According to MS1, cubic Ta₂Mg₂O₇ (space group #227) has a theoretical lowest direct band-gap energy E_dir of 3.385 eV.